formula & case & method & remark & mean length of the Zn atom's bonds to the host (in the second atomic layer (a fourfold site)) [Å] & mean length of the Zn atom's bonds to the host (in the second atomic layer (a threefold site)) [Å] & ⟨d(Zn–host)⟩, layer 4 [Å] & average Zn–host bond length for Zn in the sixth atomic layer [Å] \\
\hline
clean InAs(001) β2(2×4) & neutral Zn atom on In's site, lateral cell area of 2.96 nm² & r2SCAN+rVV10 & a carrier lies partly on the slab's underside & 2.52 & 2.42 & 2.47 & 2.46 \\